Computed values

CoCu6 [R-3m], (10-11) surface, 10.8 Å film
functional: PBEsol
net moment: 0.2 μB per atom

SnCo2Fe2Mn2Si [P-4m2, no. 115]
functional: r2SCAN
net moment: 1.7 μB per atom

Fe-Co-Pt compound Fe4CoPt3 [I4/mmm, no. 139], (100) surface, 5.6 Å film
functional: r2SCAN
net moment: 2.0 μB per atom

SrNiF4 (strontium nickel fluoride) [Cmc21, no. 36], (010) surface, 21.5 Å film
functional: HISS
remark: not the ground state
net moment: 0.3 μB per atom

tolbachite (CuCl2) [C2/m, no. 12]
functional: r2SCAN+D3(BJ)
net moment: 0.3 μB per atom

SrFeB (strontium iron boride) [P4/nmm, no. 129], (100) surface, 3.7 Å film
functional: r2SCAN
remark: doubtful
net moment: 0.5 μB per atom

MnNiSe3 (manganese nickel selenide) [R-3, no. 148], (10-11) surface, 10.1 Å film
functional: rMS-RPBEl
remark: doubtful
net moment: 0.5 μB per atom

Ti-Rh-Co-Sn compound TiRhCoSn [F-43m, no. 216], (110) surface, 8.7 Å film
functional: PBEsol
remark: not the ground state
net moment: 0.1 μB per atom

Ir-Ni compound Ir2Ni3 [R-3m, no. 166], (10-11) surface, 4.5 Å film
functional: r2SCAN
net moment: 0.9 μB per atom

Fe-Co-Pt-Ni compound FeCoPtNi [I-4m2, no. 119], (100) surface, 5.5 Å film
functional: r2SCAN+rVV10
net moment: 1.6 μB per atom

Fe-Pt-Ni compound Fe3PtNi2, (110) thin film, about 7 Å thick (on the ordered crystal's own axes), with Mn for the outermost Fe
functional: HSE06
net moment: 2.2 μB per atom

Mn-Ni-Ga compound MnNi3Ga [C2/c, no. 15]
functional: r2SCAN
net moment: 0.9 μB per atom

Ni8Ga2Sb (nickel gallium antimonide), (001) thin film, about 11 Å thick (on the ordered crystal's own axes), with Ru for the outermost Ni
functional: r2SCAN
net moment: 0.2 μB per atom

Y3UBi4 [Pm-3m]
functional: PBEsol+SOC
net moment: 0.3 μB per atom

Cr-W-Co compound CrWCo10 [Cm, no. 8]
functional: r2SCAN
remark: doubtful
net moment: 1.2 μB per atom

Mn-Sn compound MnSn [P6/mmm, no. 191], (10-10) surface, 12.3 Å film
functional: HISS
net moment: 2.0 μB per atom

Mn-Pt-Cu compound MnPtCu2 [I4/mmm, no. 139], (100) surface, 3.7 Å film
functional: r2SCAN+rVV10
net moment: 1.2 μB per atom

TiCo4Ge6 (titanium cobalt germanide) [I-42m, no. 121], (100) surface, 9.1 Å film
functional: PBEsol
net moment: 0.1 μB per atom

ErS [Fm-3m]
functional: PBEsol+SOC
remark: not the ground state
net moment: 1.1 μB per atom

RhCo2NiAl4 [R-3m]
functional: PBEsol
net moment: 0.1 μB per atom

Fe7Ni3, (100) film, about 13 Å thick ({110} on the underlying cubic axes), with Ru for the outermost Fe
functional: BLYP
net moment: 1.6 μB per atom

TaMoSi (tantalum molybdenum silicide), (010) thin film, about 12 Å thick ({100} on the underlying tetragonal axes), with V for the outermost Ta
functional: PBEsol
net moment: 0.1 μB per atom

Mg-Sc-Ni compound Mg4Sc5Ni [P4/mmm, no. 123], (110) surface, 9.0 Å film
functional: r2SCAN
net moment: 0.2 μB per atom

PtNi8 [I4/mmm], (100) surface, 3.7 Å film
functional: PBEsol+SOC
remark: doubtful
net moment: 0.7 μB per atom